Calculated properties

When monoclinic AlNbO₄ is calculated with PBEsol, the V/N is 11.8 Å3/atom.